Calculated properties

Formula & Case & Method & Remark & Quadrupole coupling C_Q of ¹⁷O [MHz] & Field-gradient asymmetry η \\
\hline
reduced-density amorphous InGaZnO$_{4}$ (ρ = 5.24 g cm⁻³) & O atom (bonded to 2 Ga and 2 Zn; 3.80 Å from the defect) at an O vacancy (charge 0; the missing O was bonded to 2 In and 2 Zn; nearest metals In at 1.7 Å, Zn at 1.9 Å, In at 2.1 Å, Zn at 2.1 Å and Ga at 3.4 Å) & r²SCAN & such values missed their lab check; a learned potential made the glass & -2.89 & 0.45 \\